Relaxed structures from a DFT study of a C dangling bond (backed by three Si) near the interface of SiO2 on the polar faces of 4H-SiC (model 3)

They can include metastable forms and reference structures, such as a clean host or a free molecule. Learned potentials proposed many of the starting structures, and made any amorphous part.

A reaction's end (C91H9O62Si119, net moment 1 μB), relaxed in r2SCAN:
281
Lattice="11.0972 0 0 -0.4268 11.089 0 -0.2774 0.1456 26.3739" pbc="T T T"
C 4.126 4.498 0.593
C 3.274 7.49 0.577
C 0.038 0.054 0.739
C 8.032 0.791 0.661
C 5.029 1.529 0.689
C 1.961 2.182 0.74
C 10.129 3.014 0.715
C 7.137 3.768 0.664
C 5.51 9.649 0.667
C 9.296 5.971 0.781
C 6.312 6.712 0.75
C 0.333 8.177 0.782
C 8.511 8.984 0.811
C 2.416 10.41 0.832
C 1.166 5.222 0.917
Si 3.716 2.755 1.225
Si 9.772 1.265 1.264
Si 6.738 2.031 1.298
Si 0.724 3.485 1.328
Si 8.851 4.246 1.31
Si 5.852 4.984 1.293
Si 2.885 5.747 1.259
Si 8.028 7.207 1.336
Si 5.013 7.945 1.291
Si 4.189 10.887 1.272
Si -0.114 6.468 1.364
Si 2.028 8.658 1.366
Si 10.229 9.448 1.399
Si 7.175 10.187 1.359
Si 1.625 0.544 1.611
C 9.729 1.277 3.191
C 6.728 2.024 3.189
C 3.723 2.762 3.156
C 0.745 3.492 3.232
C 8.856 4.238 3.206
C 5.861 4.982 3.185
C 2.894 5.734 3.184
C 8.015 7.219 3.223
C 5.01 7.944 3.19
C 7.166 10.165 3.232
C 4.169 10.889 3.189
C -0.103 6.466 3.257
C 2.039 8.666 3.254
C 10.176 9.428 3.277
C 1.614 0.542 3.402
Si 6.301 0.3 3.84
Si 8.44 2.511 3.828
Si 5.437 3.257 3.811
Si 2.46 4.002 3.822
Si 7.578 5.476 3.83
Si 4.591 6.218 3.83
Si 6.723 8.434 3.841
Si 3.344 1.049 3.877
Si 0.31 1.788 3.904
Si 10.565 4.737 3.854
Si 1.611 6.945 3.867
Si 9.722 7.701 3.878
Si 3.743 9.17 3.854
Si 0.768 9.886 3.939
Si 8.879 10.654 3.866
C 6.301 0.295 5.734
C 8.438 2.512 5.729
C 5.443 3.257 5.713
C 2.463 4 5.728
C 10.573 4.739 5.75
C 7.579 5.476 5.728
C 4.59 6.218 5.727
C 6.722 8.429 5.737
C 3.33 1.046 5.765
C 0.321 1.785 5.783
C 1.612 6.951 5.76
C 9.718 7.697 5.769
C 3.74 9.174 5.751
C 0.762 9.901 5.813
C 8.869 10.648 5.759
Si 6.724 2.023 6.346
Si 5.868 4.984 6.346
Si 1.612 0.552 6.402
Si 9.713 1.285 6.381
Si 3.743 2.774 6.365
Si 0.758 3.514 6.382
Si 8.864 4.243 6.354
Si 2.889 5.721 6.372
Si -0.095 6.465 6.386
Si 8.007 7.201 6.366
Si 5.016 7.937 6.369
Si 2.042 8.669 6.407
Si 10.143 9.416 6.41
Si 7.157 10.149 6.367
Si 4.173 10.894 6.379
C 6.721 2.019 8.229
C 3.735 2.772 8.248
C 8.872 4.248 8.236
C 5.864 4.985 8.233
C 1.606 0.554 8.296
C 9.716 1.28 8.257
C 0.762 3.513 8.272
C 2.884 5.724 8.264
C -0.09 6.475 8.277
C 8.013 7.203 8.25
C 5.011 7.933 8.258
C 2.036 8.675 8.297
C 10.145 9.42 8.301
C 7.157 10.14 8.256
C 4.163 10.892 8.262
Si 7.156 3.753 8.835
Si 10.99 0.058 8.931
Si 8.008 0.782 8.863
Si 5.004 1.536 8.871
Si 2.041 2.283 8.918
Si 10.147 3.003 8.875
Si 4.154 4.489 8.887
Si 1.181 5.239 8.912
Si 9.299 5.979 8.881
Si 6.308 6.712 8.869
Si 3.307 7.438 8.922
Si 0.33 8.196 8.945
Si 8.443 8.915 8.92
Si 5.445 9.657 8.885
Si 2.458 10.402 8.917
C 8.001 0.77 10.736
C 7.16 3.755 10.7
C 6.316 6.715 10.748
C 10.982 0.066 10.842
C 4.993 1.535 10.756
C 2.044 2.289 10.827
C 10.147 2.994 10.755
C 4.145 4.49 10.782
C 1.175 5.243 10.813
C 9.316 5.984 10.767
C 3.298 7.434 10.833
C 8.454 8.906 10.835
C 5.441 9.651 10.77
C 2.454 10.407 10.812
C 0.335 8.211 10.867
Si 6.72 2.022 11.287
Si 8.878 4.247 11.313
Si 5.873 4.986 11.311
Si 1.605 0.56 11.442
Si 9.665 1.294 11.429
Si 0.738 3.517 11.414
Si 8.022 7.16 11.44
Si 5.022 7.92 11.394
Si 7.153 10.139 11.391
Si 4.17 10.892 11.393
Si 3.759 2.781 11.469
Si 2.871 5.703 11.477
Si -0.088 6.48 11.466
Si 2.048 8.698 11.495
Si 10.147 9.439 11.518
C 6.714 2.002 13.097
C 8.903 4.259 13.135
C 5.855 4.991 13.127
C 1.605 0.594 13.325
C 0.707 3.523 13.294
C 5.026 7.887 13.269
C 7.138 10.115 13.266
C 4.188 10.888 13.277
C 9.611 1.304 13.355
C 2.864 5.682 13.438
C -0.064 6.492 13.386
C 8.026 7.115 13.368
C 2.079 8.727 13.432
C 3.79 2.787 13.451
C 10.152 9.466 13.483
Si 6.32 0.338 13.775
Si 0.237 1.8 13.846
Si 3.359 1.03 13.921
Si 8.282 2.659 13.864
Si 5.646 3.305 13.895
Si 10.511 4.764 13.888
Si 7.535 5.27 13.887
Si 4.631 6.144 13.867
Si 6.738 8.357 13.85
Si 2.386 3.92 14.046
Si 1.649 7.001 14.038
Si 9.714 7.688 14.021
Si 3.852 9.166 13.968
Si 8.775 10.667 14.004
Si 0.805 9.998 14.072
C 7.163 3.734 15.114
O 6.436 0.556 15.392
O 3.421 0.853 15.545
O 0.089 1.87 15.459
O 10.207 4.831 15.518
O 4.849 5.945 15.479
H 9.701 7.655 15.505
O 6.7 8.258 15.477
O 4.22 9.149 15.602
O 8.451 10.685 15.639
O 2.046 3.644 15.681
O 1.773 7.199 15.676
O 1.012 10.25 15.719
H 7.169 3.727 16.2
Si 1.009 2.653 16.527
Si 5.543 8.749 16.501
Si 7.1 11.107 16.457
Si 2.397 0.175 16.598
Si 10.506 4.887 17.104
Si 4.706 6.046 17.076
Si 1.862 6.756 17.23
O 1.702 1.453 17.343
O 6.293 9.955 17.287
O 7.895 1.212 17.463
O -0.005 3.434 17.517
O 0.583 5.877 17.504
O 3.172 5.866 17.494
O 5.202 7.534 17.513
O 5.512 4.86 17.795
O 2.728 10.537 17.811
O 9.31 5.503 18.014
O 1.83 7.858 18.413
Si 7.598 1.669 18.962
O 7.043 3.185 19.021
Si 5.725 4.105 19.207
Si 9.629 6.268 19.438
O 10.51 7.648 19.425
Si 2.584 10.535 19.424
O 4.469 3.173 19.627
O 6.521 0.686 19.689
Si 0.913 8.222 19.713
O 8.996 1.592 19.776
O 1.158 9.834 19.83
O 3.837 9.621 19.916
O 8.185 6.666 20.025
O 3.068 0.94 20.064
O 5.972 5.228 20.34
O 10.438 5.156 20.32
O 5.895 7.888 20.485
Si 3.846 2.184 20.762
Si 6.768 6.562 20.784
Si 4.787 8.938 21.031
O 1.368 7.627 21.161
Si 6.277 0.605 21.303
Si 9.056 1.681 21.382
O 5.027 1.551 21.679
O 2.912 3.052 21.748
O 9.419 3.18 21.814
Si 10.353 4.491 21.79
O 5.582 10.163 21.755
O 10.131 0.652 21.998
O 7.608 1.232 21.983
O 3.834 8.116 22.034
O 2.792 5.699 22.094
Si 2.479 7.28 22.288
O 0.685 4.152 22.436
O 7.072 6.407 22.373
Si 2.288 4.255 22.623
O 9.602 5.579 22.697
O 8.742 9.635 23.252
Si 8.238 6.002 23.406
Si 9.505 11.055 23.44
O 2.026 7.625 23.841
O -0.123 11.014 24.108
O 2.71 4.179 24.201
O 8.67 7.273 24.29
Si 8.064 8.736 24.416
O 9.036 0.833 24.46
O 7.777 4.906 24.474
H -0.001 5.946 24.522
O 6.458 8.616 24.523
O 5.283 4.141 24.599
O 7.142 2.431 24.655
O 4.071 6.408 24.747
O 3.967 9.117 24.678
O 5.967 11.103 24.657
Si 3.168 7.739 25.039
Si 3.914 4.824 25.098
H 0.285 5.573 25.101
Si 7.597 0.994 25.182
Si 6.762 3.881 25.183
Si 5.391 9.676 25.186
Si 0.825 0.387 25.556
O 1.368 1.96 25.695
O 8.553 9.429 25.785
O 1.748 10.541 25.781
H 4.758 1.657 25.963
H 9.886 3.182 25.991
H 6.054 6.857 26.029
H 9.055 6.134 26.066
H 0.052 8.331 26.058

A reaction's end (C91H9O62Si119, net moment 1 μB), relaxed in r2SCAN:
281
Lattice="11.0972 0 0 -0.4268 11.089 0 -0.2774 0.1456 26.3739" pbc="T T T"
C 4.125 4.498 0.595
C 3.275 7.486 0.578
C 0.04 0.053 0.737
C 8.035 0.79 0.659
C 5.031 1.527 0.687
C 1.961 2.184 0.742
C 10.133 3.013 0.718
C 7.138 3.766 0.664
C 1.16 5.219 0.749
C 6.315 6.71 0.748
C 5.511 9.647 0.666
C 9.301 5.968 0.78
C 0.336 8.173 0.782
C 8.513 8.983 0.808
C 2.417 10.411 0.83
Si 3.718 2.753 1.224
Si 9.774 1.264 1.263
Si 6.74 2.029 1.297
Si 0.729 3.497 1.329
Si 8.852 4.244 1.309
Si 5.852 4.983 1.293
Si 2.87 5.741 1.258
Si 8.032 7.204 1.331
Si 5.015 7.942 1.289
Si 4.191 10.886 1.271
Si -0.102 6.456 1.36
Si 2.031 8.658 1.364
Si 10.232 9.446 1.395
Si 7.177 10.185 1.357
Si 1.627 0.544 1.609
C 9.732 1.276 3.189
C 6.729 2.022 3.187
C 3.725 2.761 3.154
C 0.749 3.497 3.222
C 8.857 4.237 3.204
C 5.862 4.98 3.183
C 2.888 5.731 3.171
C -0.096 6.46 3.244
C 8.019 7.216 3.218
C 5.012 7.941 3.187
C 7.168 10.163 3.229
C 4.171 10.888 3.188
C 2.042 8.665 3.251
C 10.179 9.425 3.273
C 1.616 0.543 3.4
Si 6.303 0.298 3.838
Si 8.442 2.509 3.826
Si 5.439 3.256 3.809
Si 2.461 4.001 3.819
Si 7.579 5.475 3.827
Si 4.587 6.215 3.822
Si 6.726 8.432 3.838
Si 3.346 1.048 3.875
Si 0.313 1.792 3.898
Si 10.567 4.736 3.852
Si 1.613 6.944 3.863
Si 9.728 7.696 3.87
Si 3.745 9.168 3.851
Si 0.77 9.885 3.936
Si 8.882 10.652 3.863
C 6.304 0.293 5.732
C 8.44 2.511 5.727
C 5.445 3.255 5.711
C 2.465 3.999 5.725
C 10.575 4.738 5.747
C 7.581 5.475 5.725
C 4.59 6.216 5.721
C 6.724 8.427 5.733
C 3.743 9.172 5.748
C 3.332 1.044 5.763
C 0.323 1.786 5.778
C 1.614 6.95 5.756
C 9.722 7.694 5.762
C 0.764 9.9 5.81
C 8.872 10.646 5.756
Si 6.726 2.021 6.343
Si 5.869 4.983 6.342
Si 1.614 0.552 6.399
Si 9.715 1.283 6.378
Si 3.745 2.773 6.362
Si 0.76 3.513 6.379
Si 8.866 4.242 6.351
Si 2.891 5.72 6.369
Si -0.093 6.464 6.383
Si 8.01 7.199 6.362
Si 5.017 7.935 6.365
Si 2.044 8.668 6.404
Si 10.146 9.414 6.406
Si 7.159 10.148 6.364
Si 4.175 10.893 6.376
C 6.724 2.017 8.227
C 3.737 2.771 8.245
C 8.874 4.247 8.233
C 5.866 4.984 8.23
C 8.016 7.201 8.247
C 1.608 0.553 8.293
C 9.719 1.279 8.254
C 0.764 3.512 8.269
C 2.886 5.723 8.261
C -0.088 6.474 8.274
C 5.013 7.932 8.255
C 2.038 8.674 8.294
C 10.148 9.418 8.298
C 7.16 10.139 8.253
C 4.166 10.89 8.259
Si 7.158 3.752 8.832
Si 10.992 0.056 8.927
Si 8.011 0.781 8.859
Si 5.006 1.535 8.868
Si 2.043 2.282 8.915
Si 10.149 3.002 8.872
Si 4.156 4.488 8.884
Si 1.183 5.238 8.909
Si 9.302 5.978 8.878
Si 6.311 6.711 8.866
Si 3.309 7.437 8.919
Si 0.332 8.195 8.942
Si 8.445 8.914 8.917
Si 5.447 9.656 8.882
Si 2.46 10.401 8.914
C 8.003 0.769 10.733
C 7.162 3.754 10.697
C 6.318 6.714 10.745
C -0.113 0.064 10.839
C 4.995 1.534 10.753
C 2.046 2.288 10.825
C 10.149 2.992 10.752
C 4.147 4.489 10.779
C 1.177 5.242 10.81
C 9.318 5.983 10.765
C 3.3 7.433 10.83
C 8.456 8.905 10.832
C 5.444 9.649 10.767
C 2.456 10.406 10.809
C 0.337 8.21 10.864
Si 6.723 2.021 11.284
Si 8.88 4.246 11.31
Si 5.875 4.985 11.308
Si 1.607 0.559 11.439
Si 9.668 1.292 11.426
Si 0.74 3.516 11.412
Si 8.024 7.159 11.437
Si 5.024 7.919 11.391
Si 7.155 10.138 11.388
Si 4.172 10.891 11.39
Si 3.762 2.779 11.466
Si 2.873 5.702 11.474
Si -0.086 6.479 11.463
Si 2.05 8.697 11.492
Si 10.15 9.438 11.515
C 6.717 2.001 13.095
C 8.906 4.258 13.133
C 5.857 4.99 13.125
C 1.607 0.592 13.323
C 0.71 3.522 13.293
C 5.029 7.886 13.266
C 7.14 10.114 13.263
C 4.19 10.887 13.274
C 9.614 1.303 13.353
C 3.793 2.786 13.448
C 2.866 5.681 13.435
C -0.062 6.491 13.384
C 8.028 7.114 13.365
C 2.081 8.726 13.429
C 10.155 9.464 13.481
Si 6.323 0.337 13.773
Si 0.24 1.799 13.844
Si 6.741 8.356 13.848
Si 3.361 1.029 13.918
Si 8.285 2.657 13.861
Si 5.649 3.304 13.893
Si 10.514 4.763 13.886
Si 7.537 5.269 13.884
Si 4.633 6.143 13.864
Si 2.389 3.919 14.043
Si 1.651 7 14.036
Si 9.716 7.687 14.019
Si 3.855 9.165 13.965
Si 8.778 10.665 14.001
Si 0.807 9.997 14.07
C 7.165 3.732 15.112
O 6.439 0.555 15.39
O 3.424 0.851 15.542
O 0.091 1.87 15.457
O 10.208 4.829 15.517
O 4.852 5.943 15.476
H 9.703 7.653 15.502
O 6.702 8.256 15.474
O 4.223 9.147 15.6
O 8.454 10.684 15.637
O 2.049 3.643 15.679
O 1.776 7.199 15.674
O 1.015 10.248 15.717
H 7.171 3.726 16.197
Si 1.013 2.652 16.524
Si 5.545 8.747 16.498
Si 7.103 11.106 16.455
Si 2.401 0.173 16.596
Si 10.509 4.886 17.103
Si 4.707 6.045 17.073
Si 1.864 6.756 17.228
O 1.705 1.451 17.341
O 6.295 9.953 17.285
O 7.898 1.209 17.462
O 0 3.433 17.516
O 0.584 5.878 17.502
O 3.173 5.866 17.492
O 5.205 7.533 17.51
O 5.512 4.858 17.793
O 2.731 10.536 17.811
O 9.315 5.497 18.019
O 1.833 7.857 18.413
Si 7.599 1.668 18.96
O 7.043 3.183 19.019
Si 5.726 4.103 19.205
Si 9.633 6.266 19.441
O 10.513 7.647 19.425
Si 2.587 10.534 19.424
O 4.469 3.174 19.628
O 6.524 0.684 19.689
Si 0.916 8.221 19.712
O 8.998 1.595 19.774
O 1.161 9.832 19.831
O 3.839 9.619 19.916
O 8.188 6.666 20.025
O 3.07 0.939 20.065
O 5.975 5.226 20.338
O 10.44 5.16 20.331
O 5.896 7.885 20.489
Si 3.848 2.183 20.763
Si 6.771 6.559 20.784
Si 4.789 8.937 21.032
O 1.371 7.625 21.16
Si 6.28 0.605 21.303
Si 9.059 1.681 21.381
O 5.029 1.551 21.679
O 2.914 3.05 21.752
O 9.425 3.179 21.816
Si 10.356 4.491 21.798
O 5.585 10.162 21.755
O 10.133 0.65 21.995
O 7.61 1.234 21.981
O 3.835 8.118 22.036
O 2.798 5.697 22.09
Si 2.482 7.277 22.287
O 0.688 4.154 22.447
O 7.077 6.4 22.371
Si 2.293 4.255 22.624
O 9.609 5.571 22.718
O 8.745 9.634 23.249
Si 8.239 6 23.412
Si 9.507 11.055 23.438
O 2.029 7.615 23.844
O -0.12 11.018 24.106
O 2.707 4.188 24.205
O 8.664 7.274 24.293
Si 8.063 8.739 24.414
O 9.036 0.832 24.457
O 7.774 4.906 24.479
H 0.083 6.163 24.524
O 6.456 8.619 24.517
O 5.282 4.135 24.599
O 7.144 2.43 24.653
O 4.079 6.408 24.748
O 3.967 9.117 24.677
O 5.966 11.105 24.656
Si 3.174 7.737 25.043
Si 3.919 4.825 25.101
Si 7.598 0.993 25.181
Si 6.762 3.878 25.185
Si 5.391 9.678 25.185
Si 0.827 0.391 25.555
O 1.367 1.966 25.695
O 8.552 9.432 25.782
O 1.75 10.546 25.779
H 4.76 1.655 25.962
H 9.892 3.184 25.993
H 0.821 5.363 26.021
H 6.056 6.855 26.026
H 9.063 6.128 26.064
H 0.057 8.327 26.057

A reaction's end (C91H7O62Si119, net moment 1 μB), relaxed in r2SCAN:
279
Lattice="11.0972 0 0 -0.4268 11.089 0 -0.2774 0.1456 26.3739" pbc="T T T"
C 4.125 4.498 0.593
C 3.272 7.49 0.578
C 0.036 0.055 0.737
C 8.029 0.791 0.661
C 5.027 1.528 0.688
C 1.959 2.183 0.737
C 10.125 3.013 0.712
C 7.135 3.767 0.666
C 6.31 6.712 0.749
C 5.507 9.648 0.666
C 9.293 5.971 0.779
C 0.33 8.18 0.778
C 8.507 8.987 0.81
C 2.413 10.411 0.831
C 1.161 5.225 0.897
Si 3.714 2.755 1.223
Si 9.769 1.265 1.263
Si 6.736 2.03 1.298
Si 0.722 3.487 1.318
Si 8.849 4.246 1.309
Si 5.85 4.984 1.294
Si 2.88 5.747 1.254
Si 8.026 7.208 1.332
Si 5.011 7.945 1.29
Si 4.187 10.887 1.271
Si -0.115 6.469 1.355
Si 2.026 8.659 1.365
Si 10.226 9.45 1.397
Si 7.171 10.187 1.359
Si 1.623 0.545 1.609
C 9.727 1.277 3.19
C 6.726 2.023 3.189
C 3.721 2.763 3.154
C 0.744 3.493 3.226
C 8.854 4.238 3.205
C 5.86 4.982 3.185
C 2.89 5.733 3.18
C 8.014 7.219 3.22
C 5.009 7.943 3.189
C 7.163 10.165 3.232
C 4.167 10.889 3.189
C -0.104 6.466 3.251
C 2.037 8.666 3.252
C 10.174 9.428 3.275
C 1.613 0.543 3.4
Si 6.299 0.3 3.84
Si 8.438 2.511 3.827
Si 5.436 3.257 3.81
Si 2.458 4.002 3.819
Si 7.577 5.476 3.828
Si 4.589 6.218 3.827
Si 6.721 8.434 3.84
Si 3.342 1.049 3.876
Si 0.308 1.789 3.9
Si 10.564 4.737 3.851
Si 1.609 6.945 3.864
Si 9.72 7.701 3.875
Si 3.741 9.17 3.853
Si 0.766 9.886 3.937
Si 8.877 10.654 3.864
C 6.3 0.295 5.734
C 8.436 2.512 5.728
C 5.442 3.257 5.712
C 2.462 4 5.726
C 10.572 4.74 5.747
C 7.578 5.476 5.726
C 4.589 6.218 5.725
C 6.721 8.428 5.736
C 3.739 9.174 5.75
C 3.329 1.046 5.764
C 0.32 1.786 5.781
C 1.611 6.951 5.758
C 9.718 7.697 5.766
C 0.76 9.901 5.811
C 8.868 10.648 5.758
Si 6.723 2.023 6.345
Si 5.867 4.984 6.345
Si 1.611 0.553 6.401
Si 9.712 1.285 6.38
Si 3.741 2.774 6.364
Si 0.757 3.514 6.38
Si 8.864 4.244 6.352
Si 2.888 5.721 6.37
Si -0.096 6.465 6.384
Si 8.006 7.201 6.365
Si 5.014 7.937 6.368
Si 2.041 8.669 6.406
Si 10.143 9.416 6.409
Si 7.156 10.149 6.366
Si 4.171 10.894 6.378
C 6.721 2.019 8.229
C 3.734 2.772 8.247
C 8.871 4.248 8.235
C 5.863 4.985 8.233
C 8.013 7.202 8.249
C 1.605 0.554 8.295
C 9.716 1.28 8.256
C 0.762 3.513 8.271
C 2.883 5.724 8.263
C -0.09 6.475 8.276
C 5.01 7.933 8.258
C 2.035 8.674 8.296
C 10.145 9.42 8.3
C 7.157 10.14 8.255
C 4.163 10.891 8.261
Si 7.156 3.753 8.835
Si 10.989 0.058 8.93
Si 8.008 0.782 8.862
Si 5.004 1.536 8.87
Si 2.041 2.283 8.917
Si 10.146 3.003 8.874
Si 4.153 4.489 8.886
Si 1.181 5.239 8.912
Si 9.299 5.979 8.881
Si 6.308 6.712 8.868
Si 3.307 7.438 8.921
Si 0.329 8.196 8.945
Si 8.443 8.915 8.92
Si 5.445 9.657 8.884
Si 2.458 10.402 8.916
C 8.001 0.77 10.735
C 7.16 3.755 10.699
C 6.316 6.715 10.748
C 10.982 0.065 10.842
C 4.993 1.535 10.755
C 2.043 2.289 10.827
C 10.147 2.993 10.754
C 4.145 4.49 10.781
C 1.175 5.242 10.813
C 9.316 5.983 10.767
C 3.298 7.434 10.832
C 8.454 8.905 10.835
C 5.441 9.65 10.77
C 2.454 10.407 10.812
C 0.335 8.21 10.866
Si 6.721 2.022 11.286
Si 8.878 4.247 11.313
Si 5.873 4.986 11.31
Si 1.605 0.56 11.442
Si 9.665 1.293 11.429
Si 0.738 3.516 11.414
Si 8.022 7.16 11.439
Si 5.022 7.92 11.394
Si 7.153 10.139 11.39
Si 4.17 10.892 11.393
Si 3.759 2.78 11.469
Si 2.871 5.703 11.477
Si -0.088 6.479 11.466
Si 2.048 8.698 11.495
Si 10.148 9.438 11.518
C 6.715 2.002 13.097
C 8.904 4.258 13.136
C 5.855 4.991 13.127
C 1.605 0.593 13.325
C 0.708 3.522 13.295
C 5.027 7.886 13.269
C 7.139 10.114 13.266
C 4.189 10.888 13.277
C 9.612 1.303 13.355
C 2.864 5.681 13.439
C -0.064 6.491 13.387
C 8.026 7.115 13.368
C 2.08 8.726 13.431
C 3.791 2.786 13.451
C 10.153 9.465 13.483
Si 6.322 0.338 13.776
Si 0.238 1.799 13.847
Si 3.36 1.029 13.921
Si 8.283 2.658 13.864
Si 5.647 3.305 13.895
Si 10.512 4.763 13.89
Si 7.535 5.27 13.887
Si 4.632 6.144 13.868
Si 6.739 8.357 13.85
Si 2.387 3.919 14.046
Si 1.65 7 14.039
Si 9.715 7.688 14.022
Si 3.853 9.166 13.968
Si 8.777 10.665 14.004
Si 0.806 9.997 14.073
C 7.163 3.733 15.114
O 6.441 0.558 15.394
O 3.423 0.85 15.545
O 0.091 1.869 15.46
O 10.207 4.828 15.521
O 4.853 5.944 15.48
H 9.701 7.655 15.505
O 6.7 8.257 15.477
O 4.221 9.149 15.602
O 8.454 10.682 15.639
O 2.048 3.641 15.681
O 1.775 7.2 15.677
O 1.015 10.247 15.719
H 7.169 3.727 16.2
Si 1.013 2.65 16.528
Si 5.543 8.749 16.501
Si 7.105 11.106 16.458
Si 2.401 0.171 16.599
Si 10.509 4.883 17.107
Si 4.708 6.047 17.078
Si 1.864 6.755 17.232
O 1.705 1.449 17.344
O 6.294 9.955 17.287
O 7.906 1.206 17.467
O 0.001 3.43 17.52
O 0.585 5.876 17.503
O 3.174 5.865 17.494
O 5.202 7.536 17.514
O 5.515 4.865 17.802
O 2.731 10.532 17.813
O 9.317 5.491 18.027
O 1.833 7.854 18.417
Si 7.604 1.667 18.964
O 7.043 3.181 19.016
Si 5.729 4.102 19.209
Si 9.629 6.266 19.447
O 10.511 7.646 19.424
Si 2.588 10.53 19.426
O 4.472 3.17 19.626
O 6.532 0.68 19.692
Si 0.913 8.219 19.716
O 9 1.606 19.784
O 1.161 9.83 19.833
O 3.839 9.613 19.919
O 8.182 6.673 20.019
O 3.072 0.935 20.064
O 5.981 5.217 20.35
O 10.429 5.166 20.35
O 5.888 7.873 20.509
Si 3.852 2.179 20.762
Si 6.775 6.553 20.794
Si 4.782 8.931 21.042
O 1.362 7.623 21.165
Si 6.282 0.599 21.305
Si 9.056 1.691 21.391
O 5.032 1.546 21.677
O 2.923 3.048 21.75
O 9.409 3.191 21.832
Si 10.359 4.493 21.817
O 5.583 10.158 21.759
O 10.133 0.662 22.003
O 7.609 1.23 21.987
O 3.82 8.12 22.046
O 2.79 5.696 22.093
Si 2.469 7.274 22.296
O 0.694 4.131 22.443
O 7.106 6.39 22.375
Si 2.295 4.249 22.625
O 9.648 5.574 22.764
O 8.735 9.64 23.249
Si 8.262 6 23.426
Si 9.502 11.057 23.44
O 2.013 7.605 23.852
O -0.126 11.01 24.109
O 2.713 4.179 24.204
O 8.669 7.281 24.306
Si 8.057 8.742 24.415
O 9.033 0.835 24.461
O 7.784 4.906 24.489
O 6.45 8.617 24.516
O 5.286 4.147 24.598
O 7.137 2.43 24.656
O 4.074 6.41 24.749
O 3.959 9.116 24.678
O 5.962 11.104 24.656
Si 3.164 7.736 25.042
Si 3.917 4.826 25.099
Si 7.593 0.994 25.182
Si 6.763 3.881 25.186
Si 5.385 9.676 25.183
Si 0.824 0.386 25.555
O 1.369 1.958 25.692
O 8.539 9.442 25.784
O 1.745 10.54 25.78
H 4.757 1.656 25.963
H 9.88 3.182 25.988
H 6.051 6.857 26.027
H 9.052 6.131 26.064
H 0.052 8.337 26.054
